{"formula": "MgCdZn2Se3S", "sg": "Cm", "xc": "SOGGA", "remark": "doubtful: it includes the strain energy of another functional's geometry", "energy of mixing from MgCdZn2S4 and MgCdZn2Se4 in the R3m structure [meV/atom]": -6.549}